Computed values

D019 Ti₃Sn, substitutional sodium impurity at the tin site, on 1 of 6 sublattice sites by DFT (r2SCAN) → average DOS within approximately ±0.4 eV of the Fermi level 1.075 states/eV per atom